HSE06+D3(BJ) gives Nb3VTe8 (R-3m, rhombohedral) (remark: not the ground state; doubtful: it includes the strain energy of another functional's geometry) a formation energy per atom of -0.45 eV atom⁻¹.

r²SCAN gives the point defect Mo_Ta in TiSi3TaC5 (P3m1, trigonal) (1 in 4) a cell parameter a of 3.175 angstrom, a lattice constant c of 13.28 angstrom, a doped-site bond distance d_avg, averaged over the 4 nearest neighbours of 2.002 angstrom and a change in average atomic volume of -0.661 %.

r²SCAN predicts that Se substituting for Te (site 1 of 2) in Y4SiGeTe2 (P2/m) (1 in 8) has a cell parameter a of 7.326 angstrom, a cell parameter along the b axis of 4.229 angstrom, a lattice constant c of 7.481 angstrom, a doped-site bond distance d_avg, averaged over the 6 nearest neighbours of 3.081 angstrom and a change in average atomic volume of -1.131 %.

HSE06 predicts that Na4InBr5(110) (I4/m, tetragonal) (13.5 Å film) has a mean nearest-neighbour distance of 2.892 angstrom, a separation of the film's two opposite outermost atomic planes of 12.82 angstrom and a minimum distance between any two atoms of 2.788 angstrom.

r²SCAN gives Cu5In(10-10) (P-62m, hexagonal) (15.9 Å film) a mean nearest-neighbour distance of 2.528 angstrom, a separation of the film's two opposite outermost atomic planes of 14.39 angstrom and a minimum distance between any two atoms of 2.409 angstrom.

PBEsol gives the point defect Ge_In in Cu17In2 (R-3m, rhombohedral) (1 in 4) a cell parameter a of 8.240 angstrom, a lattice constant c of 12.33 angstrom, a doped-site bond distance d_avg, averaged over the 19 nearest neighbours of 3.035 angstrom and a change in average atomic volume of -0.511 %.

r2SCAN+rVV10 gives the point defect Sc_Ta^0 in Ba2ScTaO6 (P4/mmm, tetragonal) (40-atom cell, from the pure elements) an E_form of 4.06 eV.

HSE12s predicts that RuBiSb(010) (P21/c, monoclinic) (6.8 Å film) has a calculated VBM–CBM gap of 0.24 eV.

PBEsol predicts that Cd4SSe2Te (I-42m, tetragonal) has an electron effective mass m* of 0.06 mₑ.

optPBE-vdW gives the (110) surface of TaMn (Pm-3m) (8.6 Å film) (remark: doubtful) a workfunction of 4.91 eV.

WC predicts that Pd2NiAu3Sn6(110) (C2/m, monoclinic) (8.1 Å film) has a near-Fermi-level density of states (DOS, window half-width ≈ 0.2 eV) of 0.538 states/eV per atom.

GAM gives the point defect V_As^0 (next to 4 Al) in InAl5As3Sb3 (P3m1, trigonal) (36-atom cell, from the pure elements) an E_form of 3.58 eV.

r²SCAN gives the point defect V_Te^0 (5-fold site) in PuTe2 (plutonium ditelluride) (P4/nmm, tetragonal) (24-atom cell) a near-Fermi-level density of states (DOS, window half-width ≈ 0.4 eV) of 0.925 states/eV per atom, a degree of spin polarisation around E_F of 86.78 %, a cell spin magnetic moment of 42.2 μ_B and a max. atomic spin moment m_s of 5.171 μ_B.

rVV10 gives the point defect Gd_Ti in ZrTiSe4 (P2/m, monoclinic) (1 in 4) a near-Fermi-level density of states (DOS, window half-width ≈ 0.4 eV) of 0.246 states/eV per atom, a degree of spin polarisation around E_F of 2.62 %, a cell spin magnetic moment of 6.909 μ_B and a max. atomic spin moment m_s of 6.894 μ_B.

r²SCAN gives Ca4Zr3TaN8 (R-3m) a cell parameter a of 6.541 angstrom and a lattice constant c of 16.72 angstrom.

rMS-RPBEl gives the (101) surface of Rb2Hg2SnI4 (I4/mmm) (12.5 Å film) (remark: doubtful: it includes the strain energy of another functional's geometry) a γ_surf of 0.01 J/m².

SOGGA gives the point defect V_Zn^0 (site 2 of 4) in Hg2Zn2SeTe3 (Pm, monoclinic) (32-atom cell) a calculated ε(lowest unoccupied) − ε(highest occupied) of 0.000 eV.

PBEsol predicts that the (010) surface of Mn3Ru2CoAs3 (Amm2) (16.5 Å film) has a near-Fermi-level density of states (DOS, window half-width ≈ 0.2 eV) of 0.698 states/eV per atom, a degree of spin polarisation around E_F of -25.79 % and a max. atomic spin moment m_s of 3.592 μ_B.

PBEsol gives a (100) thin film of Zr2AlSi2 (about 8 Å thick (on the ordered crystal's own axes), with Sn for the outermost Al) a mean nearest-neighbour distance of 2.600 angstrom, a thickness d from the bottommost to the topmost atom of 6.710 angstrom and a nearest-neighbor distance between a substituted site and the rest of the film of 2.829 angstrom.

HSE06 gives Zr2CoGe(001) (P21/m, monoclinic) (13.7 Å film) (remark: doubtful: it includes the strain energy of another functional's geometry) a γ_surf of 1.72 J/m².

HSE06 gives BaSrCdPBi(100) (Cmc21, orthorhombic) (6.9 Å film) an ionization potential of 3.69 eV.

PBEsol predicts that Cs4MgP2 (R-3m, rhombohedral) has a directionally averaged hole effective mass (harmonic mean) of 1.436 mₑ.

optPBE-vdW gives Sc2PtSn(110) (P4/mmm, tetragonal) (9.3 Å film) a calculated VBM–CBM gap of 0.00 eV.

HSE06 predicts that a neutral Ti vacancy (12-fold site) in Ti3AlB4 (Pmmm) (32-atom cell) has a near-Fermi-level density of states (DOS, window half-width ≈ 0.4 eV) of 0.275 states/eV per atom.

r²SCAN gives ScRhCu4 (F-43m) a near-Fermi-level density of states (DOS, window half-width ≈ 0.4 eV) of 0.595 states/eV per atom.

PBEsol gives Ca3Pd2Ag (P4/mmm) (remark: without LO-TO splitting) a highest phonon wavenumber at q = 0 (without LO–TO splitting) of 235 cm^-1.

vdW-DF-cx gives the (001) surface of LuNbO4 (C2/m) (13.5 Å film) an ionization potential of 7.03 eV.

r2SCAN+rVV10 predicts that P substituting for Se (site 1 of 2) in NbWS3Se (P3m1) (12.5% P) has a cell parameter a of 3.288 angstrom, a lattice constant c of 24.90 angstrom, a doped-site bond distance d_avg, averaged over the 3 nearest neighbours of 2.420 angstrom and a change in average atomic volume of -0.101 %.

PBEsol predicts that the point defect Sb_S (next to 2 Sn and 1 Zr) in a sheet of ZrSnS2Te2 (1 in 12) has a substitutional energy of 1.83 eV.

PBEsol gives Ga2Al3As3Sb2 (I-4m2) a volume of 25.3 Å³ per atom.

HISS gives Ni3AuSn2Bi (P1, triclinic) a near-Fermi-level density of states (DOS, window half-width ≈ 0.4 eV) of 0.317 states/eV per atom.

r2SCAN+D3(BJ) gives Cs2MoOCl5(100) (I4mm, tetragonal) (3.6 Å film) (remark: doubtful: it includes the strain energy of another functional's geometry) a γ_surf of 0.18 J/m².